DFT results

1. Hf(NH$_{3}$)I$_{3}$* → Hf(NH$_{2}$)(HI)I$_{2}$* on Hf/N-terminated HfN(100): harmonic transition-state theory on optB88-vdW//rev-vdW-DF2 (remark: the same calculation in rev-vdW-DF2 missed its lab check on barriers; the program warned about an electronic state) log10 of the forward rate constant in s⁻¹ (200 °C) -2.2, log10 of the forward rate constant in s⁻¹ (300 °C) 0.5, log10 of the forward rate constant in s⁻¹ (400 °C) 2.4, log10 of the backward rate constant in s⁻¹ (300 °C) 6.5